DFT results

Crystal & Symmetry & Method & Electron effective mass [m_e] \\
\hline
C$_6$Cl$_3$F$_3$ & C2/c & rev-vdW-DF2 & 0.65 \\